Task: estimate the r²SCAN+U result for cubic yttrium zinc manganese oxide YZn₃Mn₄O₁₂ (Im3̄).
Answer: ω_p 2.26 eV, RMS Fermi velocity 4.27 ×10⁵ m/s, λ × ρ_0 42.1 ×10⁻¹⁶ Ω m² and degree of spin polarization of the current 100 %

Task: estimate the r²SCAN result for orthorhombic intermetallic Nb₄Mo₃Ir (Pmmm).
Answer: ω_p 5.26 eV, RMS Fermi velocity 5.20 ×10⁵ m/s, λ × ρ_0 10.4 ×10⁻¹⁶ Ω m², minimum plasma energy ħω_p 4.94 eV, maximum plasma frequency 5.51 eV and best-axis ρλ 9.65 ×10⁻¹⁶ Ω m²

Q: What does r²SCAN give for Rb4K3F8 (C2/m)?
A: The ω_p is 0.46 eV, the RMS Fermi velocity is 0.36 ×10⁵ m/s, the λ × ρ_0 is 97.8 ×10⁻¹⁶ Ω m², the minimum plasma energy ħω_p is 0.37 eV, the maximum plasma frequency is 0.59 eV and the best-axis ρλ is 72.8 ×10⁻¹⁶ Ω m².

Q: What does r²SCAN give for trigonal Ti₁₀BSb₆ (P3̄1m)?
A: The ω_p is 2.18 eV, the RMS Fermi velocity is 2.20 ×10⁵ m/s, the λ × ρ_0 is 24.9 ×10⁻¹⁶ Ω m², the minimum plasma energy ħω_p is 1.63 eV, the maximum plasma frequency is 2.99 eV and the best-axis ρλ is 14.3 ×10⁻¹⁶ Ω m².

Task: estimate the r²SCAN+rVV10 result for hexagonal strontium tantalum selenide SrTa₃Se₆ (P6₃/mcm).
Answer: ω_p 2.07 eV, RMS Fermi velocity 3.30 ×10⁵ m/s, λ × ρ_0 38.0 ×10⁻¹⁶ Ω m², minimum plasma energy ħω_p 1.30 eV, maximum plasma frequency 2.37 eV and best-axis ρλ 29.3 ×10⁻¹⁶ Ω m²

Q: What does r²SCAN give for rhombohedral intermetallic SrMg₂Ag₄Zn (R3̄m)?
A: The ω_p is 5.90 eV, the RMS Fermi velocity is 8.87 ×10⁵ m/s, the λ × ρ_0 is 13.2 ×10⁻¹⁶ Ω m², the minimum plasma energy ħω_p is 4.74 eV, the maximum plasma frequency is 6.40 eV and the best-axis ρλ is 11.5 ×10⁻¹⁶ Ω m².

Q: What does r²SCAN give for ZrRh6Zn5 (Cmmm)?
A: The ω_p is 4.51 eV, the RMS Fermi velocity is 5.46 ×10⁵ m/s, the λ × ρ_0 is 13.7 ×10⁻¹⁶ Ω m², the minimum plasma energy ħω_p is 3.98 eV, the maximum plasma frequency is 5.19 eV and the best-axis ρλ is 10.8 ×10⁻¹⁶ Ω m².

Q: What does r²SCAN give for monoclinic hafnium zirconium nickel silicide HfZrNiSi₂ (C2/m)?
A: The ω_p is 2.91 eV, the RMS Fermi velocity is 2.80 ×10⁵ m/s, the λ × ρ_0 is 19.4 ×10⁻¹⁶ Ω m², the minimum plasma energy ħω_p is 2.66 eV, the maximum plasma frequency is 3.20 eV and the best-axis ρλ is 16.7 ×10⁻¹⁶ Ω m².

Q: What does r²SCAN give for monoclinic intermetallic La₃Co₂Cu₄ (C2/m)?
A: The ω_p is 2.16 eV, the RMS Fermi velocity is 2.25 ×10⁵ m/s, the λ × ρ_0 is 26.4 ×10⁻¹⁶ Ω m², the minimum plasma energy ħω_p is 1.70 eV, the maximum plasma frequency is 2.55 eV and the best-axis ρλ is 19.4 ×10⁻¹⁶ Ω m².

Task: estimate the r²SCAN result for monoclinic intermetallic Zr₂Au₄Zn₃ (C2/m).
Answer: ω_p 3.87 eV, RMS Fermi velocity 4.97 ×10⁵ m/s, λ × ρ_0 17.8 ×10⁻¹⁶ Ω m², minimum plasma energy ħω_p 3.21 eV, maximum plasma frequency 4.40 eV and best-axis ρλ 14.3 ×10⁻¹⁶ Ω m²

Q: What does r²SCAN give for SrY3Rh8 (R3m)?
A: The ω_p is 3.92 eV, the RMS Fermi velocity is 4.40 ×10⁵ m/s, the λ × ρ_0 is 14.8 ×10⁻¹⁶ Ω m², the minimum plasma energy ħω_p is 3.62 eV, the maximum plasma frequency is 4.06 eV and the best-axis ρλ is 13.9 ×10⁻¹⁶ Ω m².

Q: What does r²SCAN give for Ba2Au3Sb (Fmmm)?
A: The ω_p is 2.79 eV, the RMS Fermi velocity is 5.14 ×10⁵ m/s, the λ × ρ_0 is 39.1 ×10⁻¹⁶ Ω m², the minimum plasma energy ħω_p is 1.05 eV, the maximum plasma frequency is 3.38 eV and the best-axis ρλ is 26.6 ×10⁻¹⁶ Ω m².

Task: estimate the r²SCAN result for monoclinic intermetallic Y₄Au₅Zn₃ (Pm).
Answer: ω_p 3.62 eV, RMS Fermi velocity 4.31 ×10⁵ m/s, λ × ρ_0 17.5 ×10⁻¹⁶ Ω m², minimum plasma energy ħω_p 3.01 eV, maximum plasma frequency 3.96 eV and best-axis ρλ 14.7 ×10⁻¹⁶ Ω m²

Q: What does r²SCAN give for trigonal Ti₈Al₄C₃O (P3̄m1)?
A: The ω_p is 3.30 eV, the RMS Fermi velocity is 4.03 ×10⁵ m/s, the λ × ρ_0 is 19.2 ×10⁻¹⁶ Ω m², the minimum plasma energy ħω_p is 1.00 eV, the maximum plasma frequency is 3.97 eV and the best-axis ρλ is 13.3 ×10⁻¹⁶ Ω m².

Q: What does r²SCAN give for monoclinic intermetallic Ca₂Au₂Al (C2/c)?
A: The ω_p is 4.29 eV, the RMS Fermi velocity is 5.52 ×10⁵ m/s, the λ × ρ_0 is 16.0 ×10⁻¹⁶ Ω m², the minimum plasma energy ħω_p is 3.37 eV, the maximum plasma frequency is 5.44 eV and the best-axis ρλ is 10.2 ×10⁻¹⁶ Ω m².

Task: estimate the r²SCAN result for hexagonal Zr₂GeN (P6₃/mmc).
Answer: ω_p 5.67 eV, RMS Fermi velocity 7.14 ×10⁵ m/s, λ × ρ_0 11.3 ×10⁻¹⁶ Ω m², minimum plasma energy ħω_p 3.62 eV, maximum plasma frequency 6.46 eV and best-axis ρλ 8.74 ×10⁻¹⁶ Ω m²

Task: estimate the r²SCAN result for LaNi3CuZn (P2/m).
Answer: ω_p 3.17 eV, RMS Fermi velocity 4.12 ×10⁵ m/s, λ × ρ_0 21.8 ×10⁻¹⁶ Ω m², minimum plasma energy ħω_p 2.62 eV, maximum plasma frequency 3.48 eV and best-axis ρλ 18.2 ×10⁻¹⁶ Ω m²

Task: estimate the r²SCAN+rVV10 result for tetragonal cesium protactinium oxide Cs₄PaO₅ (I4).
Answer: ω_p 0.69 eV, RMS Fermi velocity 0.78 ×10⁵ m/s, λ × ρ_0 89.5 ×10⁻¹⁶ Ω m², minimum plasma energy ħω_p 0.43 eV, maximum plasma frequency 0.79 eV and best-axis ρλ 73.2 ×10⁻¹⁶ Ω m²

Q: What does r²SCAN give for tetragonal intermetallic MgPtAg₂ (P4/mmm)?
A: The ω_p is 6.12 eV, the RMS Fermi velocity is 10.2 ×10⁵ m/s, the λ × ρ_0 is 14.2 ×10⁻¹⁶ Ω m², the minimum plasma energy ħω_p is 5.49 eV, the maximum plasma frequency is 6.40 eV and the best-axis ρλ is 13.1 ×10⁻¹⁶ Ω m².

Task: estimate the r²SCAN result for Y2Mo3Ge4 (P21/c).
Answer: ω_p 1.60 eV, RMS Fermi velocity 2.33 ×10⁵ m/s, λ × ρ_0 48.7 ×10⁻¹⁶ Ω m², minimum plasma energy ħω_p 1.36 eV, maximum plasma frequency 1.72 eV and best-axis ρλ 42.3 ×10⁻¹⁶ Ω m²

Task: estimate the r²SCAN result for TiRhGe (P-62m).
Answer: ω_p 2.39 eV, RMS Fermi velocity 1.99 ×10⁵ m/s, λ × ρ_0 18.6 ×10⁻¹⁶ Ω m², minimum plasma energy ħω_p 1.92 eV, maximum plasma frequency 3.13 eV and best-axis ρλ 12.3 ×10⁻¹⁶ Ω m²

Q: What does r²SCAN give for orthorhombic intermetallic Ce₂CoRu (Pmmn)?
A: The ω_p is 3.26 eV, the RMS Fermi velocity is 3.07 ×10⁵ m/s, the λ × ρ_0 is 14.7 ×10⁻¹⁶ Ω m², the minimum plasma energy ħω_p is 2.59 eV, the maximum plasma frequency is 3.88 eV and the best-axis ρλ is 10.7 ×10⁻¹⁶ Ω m².

Q: What does r²SCAN give for tetragonal calcium nickel phosphide CaNi₂P₂ (P4/nmm)?
A: The ω_p is 4.17 eV, the RMS Fermi velocity is 3.87 ×10⁵ m/s, the λ × ρ_0 is 12.4 ×10⁻¹⁶ Ω m², the minimum plasma energy ħω_p is 3.22 eV, the maximum plasma frequency is 4.58 eV and the best-axis ρλ is 10.4 ×10⁻¹⁶ Ω m².

Q: What does r²SCAN give for orthorhombic intermetallic ScTi (Pbcm)?
A: The ω_p is 0.56 eV, the RMS Fermi velocity is 1.26 ×10⁵ m/s, the λ × ρ_0 is 223 ×10⁻¹⁶ Ω m², the minimum plasma energy ħω_p is 0.51 eV, the maximum plasma frequency is 0.63 eV and the best-axis ρλ is 196 ×10⁻¹⁶ Ω m².